| formula | symmetry | system | theory | remark | result |
|---|---|---|---|---|---|
| wadsleyite (magnesium orthosilicate) | Imma, No. 74 | p-type transport | HSE06 + SOC | - | Seebeck coefficient at 600 K (doping 1e+18 per cm³) 738 μV/K; Seebeck coefficient at 600 K (doping 1e+19 per cm³) 540 μV/K; Seebeck coefficient at 600 K (doping 1e+20 per cm³) 340 μV/K; Seebeck coefficient at 600 K (doping 1e+21 per cm³) 135 μV/K |
| rhombohedral strontium hexafluorosilicate | R-3m, No. 166 | p-type transport | HSE06 + SOC | - | Seebeck coefficient at 600 K (doping 1e+18 per cm³) 732 μV/K; Seebeck coefficient at 600 K (doping 1e+19 per cm³) 533 μV/K; Seebeck coefficient at 600 K (doping 1e+20 per cm³) 337 μV/K; Seebeck coefficient at 600 K (doping 1e+21 per cm³) 153 μV/K |
| rhombohedral sodium zinc arsenide (NaZn₄As₃) | R-3m, No. 166 | conduction-band electrons | r2SCAN + SOC | The undoped crystal's own electrons and holes change the coefficient by 10 μV/K or more up to 10¹⁹ per cm³ at 600 K and up to 10¹⁹ at 900 K, and the second set's often at heavier doping and lower temperature too. Those values hang on the gap, and on giving electrons and holes the same relaxation time. r2SCAN usually makes a gap too narrow. HSE06 gives these bands a gap of 0.66 eV | Seebeck coefficient at 600 K (doping 1e+18 per cm³) -258 μV/K; Seebeck coefficient at 600 K (doping 1e+19 per cm³) -377 μV/K; Seebeck coefficient at 600 K (doping 1e+20 per cm³) -218 μV/K; Seebeck coefficient at 600 K (doping 1e+21 per cm³) -63 μV/K |
| hexagonal Ba₃YB₉O₁₈ | P6₃/m, No. 176 | conduction-band electrons | r2SCAN + SOC | - | Seebeck coefficient at 600 K (doping 1e+18 per cm³) -499 μV/K; Seebeck coefficient at 600 K (doping 1e+19 per cm³) -303 μV/K; Seebeck coefficient at 600 K (doping 1e+20 per cm³) -123 μV/K; Seebeck coefficient at 600 K (doping 1e+21 per cm³) -13 μV/K |
| rhombohedral magnesium gallium selenide (Mg₃Ga₂Se₆) | R3, No. 146 | conduction-band electrons | r2SCAN + SOC | - | Seebeck coefficient at 600 K (doping 1e+18 per cm³) -416 μV/K; Seebeck coefficient at 600 K (doping 1e+19 per cm³) -225 μV/K; Seebeck coefficient at 600 K (doping 1e+20 per cm³) -80 μV/K |
| tetragonal titanium nickel bismuth antimonide (Ti₃Ni₄Bi₂Sb₂) | I-42m, No. 121 | conduction-band electrons | HSE06 + SOC | - | Seebeck coefficient at 600 K (doping 1e+18 per cm³) -525 μV/K; Seebeck coefficient at 600 K (doping 1e+19 per cm³) -454 μV/K; Seebeck coefficient at 600 K (doping 1e+20 per cm³) -265 μV/K; Seebeck coefficient at 600 K (doping 1e+21 per cm³) -108 μV/K |
| rhombohedral Sr₂Mg(BO₃)₂ | R-3m, No. 166 | conduction-band electrons | r2SCAN + SOC | - | Seebeck coefficient at 600 K (doping 1e+18 per cm³) -507 μV/K; Seebeck coefficient at 600 K (doping 1e+19 per cm³) -311 μV/K; Seebeck coefficient at 600 K (doping 1e+20 per cm³) -135 μV/K |
| BaBe2(BO3)2 | Fddd | electrons | HSE06 + SOC | - | Seebeck coefficient at 600 K (doping 1e+18 per cm³) -519 μV/K; Seebeck coefficient at 600 K (doping 1e+19 per cm³) -324 μV/K; Seebeck coefficient at 600 K (doping 1e+20 per cm³) -165 μV/K; Seebeck coefficient at 600 K (doping 1e+21 per cm³) -81 μV/K |
| monoclinic sodium trithiocarbonate | C2/c, No. 15 | p-type transport | r2SCAN + SOC | - | Seebeck coefficient at 600 K (doping 1e+18 per cm³) 715 μV/K; Seebeck coefficient at 600 K (doping 1e+19 per cm³) 517 μV/K; Seebeck coefficient at 600 K (doping 1e+20 per cm³) 319 μV/K; Seebeck coefficient at 600 K (doping 1e+21 per cm³) 123 μV/K |
| hexagonal Zr₂N₂Se | P6₃/mmc, No. 194 | p-type transport | r2SCAN + SOC | The undoped crystal's own electrons and holes change the coefficient by 10 μV/K or more up to 10¹⁸ per cm³ at 600 K and up to 10¹⁹ at 900 K, and the second set's often at heavier doping and lower temperature too. Those values hang on the gap, and on giving electrons and holes the same relaxation time. r2SCAN usually makes a gap too narrow. HSE06 gives these bands a gap of 1.13 eV | Seebeck coefficient at 600 K (doping 1e+18 per cm³) 524 μV/K; Seebeck coefficient at 600 K (doping 1e+19 per cm³) 341 μV/K; Seebeck coefficient at 600 K (doping 1e+20 per cm³) 172 μV/K; Seebeck coefficient at 600 K (doping 1e+21 per cm³) 71 μV/K |
| tetragonal rubidium titanium fluoride (Rb₃TiF₇) | P4/mbm, No. 127 | conduction-band electrons | HSE06 + SOC | The electrons are so heavy that they may hop rather than move in bands, which the calculation assumes | Seebeck coefficient at 600 K (doping 1e+18 per cm³) -883 μV/K; Seebeck coefficient at 600 K (doping 1e+19 per cm³) -684 μV/K; Seebeck coefficient at 600 K (doping 1e+20 per cm³) -486 μV/K; Seebeck coefficient at 600 K (doping 1e+21 per cm³) -286 μV/K |
| rhombohedral lanthanum silver sulfide (LaAg₃S₃) | R-3, No. 148 | p-type transport | HSE06 + SOC | - | Seebeck coefficient at 600 K (doping 1e+18 per cm³) 730 μV/K; Seebeck coefficient at 600 K (doping 1e+19 per cm³) 532 μV/K; Seebeck coefficient at 600 K (doping 1e+20 per cm³) 336 μV/K; Seebeck coefficient at 600 K (doping 1e+21 per cm³) 147 μV/K |
| hexagonal KMgP₃O₉ | P-6c2, No. 188 | p-type transport | HSE06 + SOC | - | Seebeck coefficient at 600 K (doping 1e+18 per cm³) 762 μV/K; Seebeck coefficient at 600 K (doping 1e+19 per cm³) 564 μV/K; Seebeck coefficient at 600 K (doping 1e+20 per cm³) 365 μV/K; Seebeck coefficient at 600 K (doping 1e+21 per cm³) 168 μV/K |
| tetragonal lanthanum copper oxytelluride | P4/nmm, No. 129 | conduction-band electrons | r2SCAN + SOC | - | Seebeck coefficient at 600 K (doping 1e+18 per cm³) -520 μV/K; Seebeck coefficient at 600 K (doping 1e+19 per cm³) -324 μV/K; Seebeck coefficient at 600 K (doping 1e+20 per cm³) -150 μV/K; Seebeck coefficient at 600 K (doping 1e+21 per cm³) -101 μV/K |
| rhombohedral Lu₂CCl₂ | R-3m, No. 166 | conduction-band electrons | HSE06 + SOC | - | Seebeck coefficient at 600 K (doping 1e+18 per cm³) -664 μV/K; Seebeck coefficient at 600 K (doping 1e+19 per cm³) -466 μV/K; Seebeck coefficient at 600 K (doping 1e+20 per cm³) -268 μV/K; Seebeck coefficient at 600 K (doping 1e+21 per cm³) -81 μV/K |
| orthorhombic CuIrSiS₄ | Imma, No. 74 | conduction-band electrons | HSE06 + SOC | - | Seebeck coefficient at 600 K (doping 1e+18 per cm³) -496 μV/K; Seebeck coefficient at 600 K (doping 1e+19 per cm³) -302 μV/K; Seebeck coefficient at 600 K (doping 1e+20 per cm³) -135 μV/K; Seebeck coefficient at 600 K (doping 1e+21 per cm³) -80 μV/K |